DFT results

- Ta₄Fe₄Bi₃Sb (tantalum iron bismuth antimonide) in P4̄3m: rSCAN calculated VBM–CBM gap 1.11 eV
- Si6CGe5 in Cm: r2SCAN meta-GGA calculated VBM–CBM gap 0.00 eV
- MgZnO₂ (magnesium zinc oxide) in Cm: HSE06@PBE calculated VBM–CBM gap 3.72 eV; vs measured: Mg0.5Zn0.5O (alloy): band gap 4.5 eV (film, metastable solid solution)
- gamma-Y₂Si₂O₇ in P2₁/c, (010) slab, thickness t = 10.8 Å: HSE06@PBE calculated VBM–CBM gap 5.90 eV
- Ga₄AlAsPSb₃ in P1: DFT (PBE) calculated VBM–CBM gap 0.20 eV
- Fe-Co-Ni compound Fe₅CoNi₂ in Cmm2: vdW-DF-cx calculated VBM–CBM gap 0.00 eV
- IrGe (iridium germanide) in Pnma, (001) slab, thickness t = 9.4 Å: r2SCAN+rVV10 calculated VBM–CBM gap 0.00 eV; vs measured: bulk IrGe (B13, MnP type, Pnma): band gap 0 eV (a metal, no gap)
- BaPbS₂O₈ in Pmc2₁: HSE06@PBE calculated VBM–CBM gap 5.84 eV